non-crystalline InGaZnO$_{4}$, In atom (bonded to 6 O; 3.63 Å from the defect) at an O vacancy holding one H (charge +1; as H on metal; the missing O was bonded to 3 In and 1 Ga; nearest metals In at 1.9 Å, In at 2.1 Å, Ga at 2.4 Å, In at 2.4 Å and Ga at 3.3 Å)
functional: LAK on r²SCAN geometries
remark: such values missed their lab check, which had only other elements; a learned potential made the glass; includes a lasting rearrangement of the glass
C_Q(¹¹⁵In): 212 MHz

gas-phase reaction GaMe2(NHMe) → GaMe2 + NHMe
functional: a collision-limit estimate on ωB97M(2)//PBE0-D3(BJ)
remark: not checked against measurements
log10 of the upper limit to the high-pressure-limit rate constant (s⁻¹) at 200 °C: -21.5
log10 of the upper limit to the high-pressure-limit rate constant (s⁻¹) at 300 °C: -14.5
log10 of the upper limit to the high-pressure-limit rate constant (s⁻¹) at 400 °C: -9.5

180° wall between polar domains on the (11$\bar{2}$0) plane of wurtzite Al$_{0.917}$Sc$_{0.083}$N, armchair inversion domain boundary, single random configuration of 240 sites
functional: r²SCAN+rVV10
⟨d(Al)⟩ in the domain interior: 1.895 Å
⟨d(Sc)⟩ in the domain interior: 2.053 Å
average aluminum bond length at the domain wall: 1.889 Å
average scandium bond length at the domain wall: 2.051 Å

isolated Rh atom on defective free-standing ML 1T-SnS$_{2}$ (one V_S, upper S sublayer), at the top of the penetration barrier
functional: r²SCAN+rVV10
z coordinate relative to the sheet's mid-plane: 0.61 Å
QTAIM charge of Rh: -0.24 e
Hirshfeld magnetic moment of Rh: 0.66 μ_B
total spin magnetic moment: 1 μ_B
minimum Rh–Sn distance: 2.48 Å
deformation energy of the sheet: 0.87 eV

beta-Si$_{3}$N$_{4}$ (space group P6$_{3}$/m), Zn-on-Si substitution (Zn$_{\mathrm{Si}}$), q = -2, without phonon-carrier scattering, orientational average
functional: r²SCAN + T-matrix and Boltzmann transport
remark: this method missed its lab check on dopants that give free carriers; the defect's scattering is probably a little low; may not be converged in the phonon mesh; rough, as it's largely extrapolated to long waves; this method makes the pure crystal's conductivity far too high
lattice thermal conductivity (LTC) with 1 × 10^21 defects/cm^3 at T = 300 K: 31.3 W/m·K

MgCp2 adsorbed on Ir(111), with a quarter layer of O in fcc hollows (2×2), coverage 0.98 per nm², intact
functional: r²SCAN+rVV10
remark: partly dissociated, with a bond stretched by over 18%
slab deformation energy: 0.47 eV
distortion energy of the adsorbate, E$_{dist}$,ads: 3.44 eV
interaction energy between the distorted adsorbate and distorted surface: -6.23 eV
nonlocal dispersion contribution to the adsorption energy: -1.03 eV

B on the Si site at the (101) twin boundary in MnP-type NiSi, one solute per 1.01 nm² of boundary area
functional: RPBE
remark: not checked against measurements; the fracture surfaces are metastable
Rice-Wang embrittlement energy per solute atom, signed negative for embrittlers and positive for cohesion enhancers, solute at its lowest-energy site on either fracture surface: -0.56 eV

180° wall between polar domains on the (10$\bar{1}$0) plane of wurtzite CuI, zigzag-type domain wall, IDB* configuration, strained biaxially by -3% transverse to the polar axis
functional: r²SCAN+rVV10
remark: not checked against measurements
ΔP (across the wall): 58.5 μC/cm²

alpha-quartz SiO2 (space group P3221), C on O's site next to C on O's site, charge -1, spin 1/2, about C1 symmetry, nucleus: Si with 3 O at 1.63 to 1.66 Å and 1 C at 1.80 Å, 2.83 Å from the atom with the most spin
functional: DFT-HSE06
site spin magnetisation (Voronoi-cell integration): 0.037 electrons
integrated s spin density inside the atomic PAW sphere: -0.003 electrons
l = 1 component of the spin population in the atom's PAW sphere: 0.004 electrons
integrated d spin density inside the atomic PAW sphere: 0.011 electrons

gas-phase reaction CoH(PF3)4 → CoH(PF3)3 + PF3
functional: ωB97M-V//PBE0-D3(BJ)
remark: this method missed its lab check
Δ$_{r}$H(298 K): 186.0 kJ/mol

RuCl2(CO)2(a) → RuCl2(CO)(a) + CO(a) on nitrogen-precovered ruthenium (0001) at 5.9 N nm⁻², 1.02 nm² surface supercell
functional: harmonic transition-state theory on RPBE//rev-vdW-DF2
remark: the layer rearranges into a higher form than its reference, and a lower one may exist; the barrier may be too high, as the path starts above the reactants' lowest state; the saddle has no imaginary mode on a rigid slab
log10 of the reverse rate constant in s⁻¹ at 300 °C, per site at unit coverages: 0.4

Si(100)-(2×1), with one H on each dimer atom, etch step H2O2(g) → H2O (near the surface, with no covalent bond to it) + O (on the site's own Si and its neighbour Ge), with the surface's Si-Ge (the named bond) parted (the first reaction of H2O2 near the Si-Ge dimer bond of (*Ge)2(*GeH)SiH; Ge in place of three of the site's Si neighbours), 1.18 nm² cell
functional: r²SCAN+rVV10
ZPVE correction to the activation barrier from the adsorbed state: -0.04 eV
zero-point correction to the apparent activation barrier, measured from the separated reactants: -0.01 eV
zero-point energy contribution to the adsorption energy prior to reaction: 0.03 eV
ZPVE correction to ΔE$_{rxn}$ (product relative to separated reactants): 0.04 eV

NbPtGe (space group Pnma), r2SCAN-relaxed structure, b < a < c
functional: r²SCAN with spin–orbit coupling + Boltzmann transport with a constant relaxation time
remark: the same calculation in r2SCAN missed its lab check on Hall coefficients for a constant mean free path
ordinary R$_{H}$ (B ∥ a, B → 0, 295 K): -0.444 ×10⁻¹⁰ m³/C
initial slope dρ_H/dB of the ordinary Hall resistivity for B ∥ b at 295 K (negative if electron-like): -5.23 ×10⁻¹⁰ m³/C
normal Hall coefficient at 295 K in a weak magnetic field parallel to c (negative for n-type conduction): 3.16 ×10⁻¹⁰ m³/C
ordinary ⟨R$_{H}$⟩ (295 K, B → 0, orientation average): -0.838 ×10⁻¹⁰ m³/C

zinc-blende SiGe (space group F$\bar{4}$3m), N hopping between interstitial positions, an ordered alloy, path: the lowest for long-range travel, charge -1
functional: DFT-r2SCAN
remark: a rival form or path lies close; not checked against measurements
diffusion barrier at -1.5% volume change under isotropic (hydrostatic) strain: 1.188 eV
diffusion barrier at +1.5% volume change under isotropic (hydrostatic) strain: 1.202 eV
migration energy at -2% biaxial strain in the (001) plane for the most favorable orientation: 0.979 eV
migration energy at +2% biaxial strain in the (001) plane for the most favorable orientation: 1.061 eV
activation energy for migration in the most favorable orientation, uniaxially stressed along [110] to -1% strain: 1.068 eV
activation energy for migration in the most favorable orientation, uniaxially stressed along [110] to +1% strain: 1.179 eV

beta-Ga2O3 (space group C2/m), N on O's site next to Ti on Ga's site, in its lowest form at each charge
functional: DFT-HSE06
remark: the pair may not be bound; the supercell may bias an open shell's anisotropy; not checked against measurements
Fermi level above E$_{V}$ at which the stable charge state changes between +2 and +1, for a hydrostatic volume change of -1.5%: 1.376 eV
Fermi level above E$_{V}$ at which the stable charge state changes between +2 and +1, for a hydrostatic volume change of +1.5%: 1.429 eV
CTL (+2/+1) referenced to the valence band edge, -2% in-plane biaxial strain on (001): 1.131 eV
CTL (+2/+1) referenced to the valence band edge, +2% in-plane biaxial strain on (001): 1.551 eV
(+2/+1) charge transition level above the VBM at -1% strain under uniaxial stress along [100]: 1.329 eV
(+2/+1) charge transition level above the VBM at +1% strain under uniaxial stress along [100]: 1.474 eV

monoclinic HfO$_{2}$ (space group P2$_{1}$/c), H in an interstitial position (H$_{\mathrm{i}}$), charge +1, C1 symmetry, local vibrational mode: the highest of 2, mainly a stretch of O-H
functional: DFT-r2SCAN
ν$_{harm}$: 3485 1/cm
harmonic vibrational frequency of the deuterated defect (H → D): 2534 1/cm
¹⁸O-labelled mode wavenumber in the harmonic approximation (label replacing one ¹⁶O at 0.98 Å from the H of the defect): 3474 1/cm

protonolysis reaction TiBr$_{4}$(g) + HCl(g) → TiBr$_{3}$Cl(g) + HBr(g)
functional: ωB97M-V//ωB97X-D3(BJ)
remark: this method missed its lab check on activation energies
singlet TS enthalpy relative to isolated reactants (T = 298 K): 59.8 kJ/mol

gas-phase reaction Ir(hfac)(C2H4)2 → Ir(C2H4)2 + hfac, hfac: hexafluoroacetylacetonato
functional: a collision-limit estimate on CCSD(T)//PBE0-D3(BJ)
remark: not checked against measurements
log10 of the upper limit to the high-pressure-limit rate constant (s⁻¹) at 200 °C: -22.9
log10 of the upper limit to the high-pressure-limit rate constant (s⁻¹) at 300 °C: -15.1
log10 of the upper limit to the high-pressure-limit rate constant (s⁻¹) at 400 °C: -9.7

OH adlayer on the Si-terminated TaSi$_{2}$ (10$\bar{1}$2) facet, slab area 1.53 × 10⁻¹⁴ cm² per cell
functional: r²SCAN+rVV10//rev-vdW-DF2
remark: not checked against measurements; the surface itself rearranges
ΔE$_{f}$ per adsorbate at 3.9 nm^-2 vs. H$_{2}$O(g) and H$_{2}$(g), mean: -1.24 eV
ΔE$_{f}$ per adsorbate at 5.9 nm^-2 vs. H$_{2}$O(g) and H$_{2}$(g), mean: -1.24 eV
ΔE$_{f}$ per adsorbate at 7.9 nm^-2 vs. H$_{2}$O(g) and H$_{2}$(g), mean: -1.19 eV
ΔE$_{f}$ per adsorbate at 9.8 nm^-2 vs. H$_{2}$O(g) and H$_{2}$(g), mean: -1.15 eV
ΔE$_{f}$ per adsorbate at 11.8 nm^-2 vs. H$_{2}$O(g) and H$_{2}$(g), mean: -1.14 eV

alpha-Al2O3 (space group R-3c), Fe on Al's site, net spin 3 μB at charge +2 and 2 μB at charge +1
functional: DFT-HSE06
remark: such energies were too low in their lab check
E$_{em}$^vert (e⁻ capture, initial q = +2): 6.64 eV
E$_{abs}$ for hole photoemission to the valence band from q = +2 (vertical): 1.47 eV

Si-O bond breaking by HCl(aq) in SiO$_{2}$ modeled as a Si(OSiH$_{3}$)$_{2}$(OH)-OSiH$_{3}$ cluster, 3 additional explicit water molecules, 1 M preassociated etchant, direct pathway without adduct formation
functional: PBE0-D3(BJ)/SMD//B3LYP-D4
remark: this method missed its lab check
G(reactant complex) − G(separated reactants) at 25 °C: 19.3 kJ/mol
G$_{rel}$ of the TS (Si–Cl formation + Si–O scission + 2 H transfers, 25 °C, zero at isolated reactants): 95.5 kJ/mol
relative free energy of the product complex (PC) at 25 °C, with the sum of the isolated reactants set to zero: 59.8 kJ/mol

B2 AuCd (space group Pm-3m)
functional: DFT-r2SCAN
remark: the lattice has imaginary phonons at 295 K in one or more functionals
cell parameter a: 3.352 Å
experiment: a = 3.34 Å (CsCl type)

the bcc W(110) / 11 atomic planes of N-terminated rock-salt TiN(111) / bcc W(110) junction, listed from the bottom up, matched at 10:9:10 surface cells, strained by up to 1.3%, close-packed rows parallel
functional: DFT-r2SCAN
remark: an idealized interface
areal Bader charge density of the bottom W: 10.8 e/nm²
areal Bader charge density of the TiN: -21.6 e/nm²
net charge per unit area of the top W from Bader analysis: 10.8 e/nm²

the reaction CHCHC* → CHCC* + H* on Al-terminated Al3Ti(110)
functional: r²SCAN+rVV10//rev-vdW-DF2
remark: the same calculation in rev-vdW-DF2 missed its lab check; the surface itself rearranges; the saddle is mainly another motion than the bond's breaking
intrinsic activation energy of the surface step, from the adsorbed reactant: 1.38 eV